rev-vdW-DF2 predicts that In₂GaAlAsP₃ in Cm (remark: doubtful: it includes the strain energy of another functional's geometry) has a mixing energy relative to In₂GaAlAs₄ and In₂GaAlP₄ in the Cm structure of 2.096 meV per atom.